Calculated properties

GGA-PBEsol gives BeCr2N3 in Cmc21 a volumetric mass density of 4.98 g/cm3, an energy above the convex hull of competing phases of 219 meV/atom and a DOS at E_F of 0.48 per eV per atom.
r²SCAN gives Nd2EuVSe6 in Pnn2 a volumetric mass density of 6.44 g/cm3, an energy above the convex hull of competing phases of 38 meV/atom and a DOS at E_F of 0.54 per eV per atom.
r2SCAN+rVV10 gives Zr2PON in P63mc a volumetric mass density of 5.62 g/cm3, an energy above the convex hull of competing phases of 14 meV/atom and a cohesive energy E_c of 6.91 eV atom⁻¹.
r²SCAN gives Rh7IrAl8 in Pm-3m a volumetric mass density of 8.85 g/cm3, an energy above the convex hull of competing phases of 0 meV/atom, a cohesive energy E_c of 5.77 eV atom⁻¹ and a DOS at E_F of 0.25 per eV per atom.